* CsRbTl2BrCl5 in Imm2: HSE06 (remark: doubtful: it includes the strain energy of another functional's geometry) formation energy referenced to the I4mm phases of Cs2Tl2BrCl5 and Rb2Tl2BrCl5 -0.066 meV/atom